First-principles data

compound & method & Schottky barrier to the conduction band [eV] & Schottky barrier to the valence band [eV] & experimental value \\
\hline
Na on Si(110) & r2SCAN with HSE06 band edges & 0.689 & 0.430 & Na on Si: Schottky barrier for electrons = 0.43 eV (300 K, n-type) \\